Computed values

Calculations on ordered CdSn<sub>0.5</sub>Si<sub>0.5</sub>As<sub>2</sub> [I-4] with r2SCAN yield a direction-averaged hole mass m<sub>h</sub> (harmonic mean) of 0.115 m0, a polycrystalline shear modulus in the Voigt-Reuss-Hill approximation of 29.58 GPa, a VRH Young's modulus of 76.47 GPa, a maximum zone-centre vibrational frequency of the computational cell of 372.2 cm^-1, a ν<sub>VRH</sub> of 0.293 and a longitudinal sound speed in the polycrystalline material of 4.350 km s⁻¹.
Calculations on ordered CdS<sub>0.5</sub>Se<sub>0.25</sub>Te<sub>0.25</sub> [I-42m] with PBEsol+D3(BJ) yield a direction-averaged hole mass m<sub>h</sub> (harmonic mean) of 0.176 m0.
With PBEsol, we obtain for CaSnSeO<sub>6</sub> [P312] a direction-averaged hole mass m<sub>h</sub> (harmonic mean) of 3.761 m0, a polycrystalline shear modulus in the Voigt-Reuss-Hill approximation of 53.28 GPa, a VRH Young's modulus of 137.2 GPa, an elastic tensor component C<sub>11</sub> of 249.1 GPa and an elastic tensor component C<sub>12</sub> of 119.0 GPa.
With optB88-vdW, we obtain for Pb5STe4 [C2/m] (remark: doubtful) a direction-averaged hole mass m<sub>h</sub> (harmonic mean) of 0.140 m0.